MnFeSn4 in I422, Re_Mn defect, 1 out of 4 by DFT (r2SCAN) -> substitution energy E_sub 0.34 eV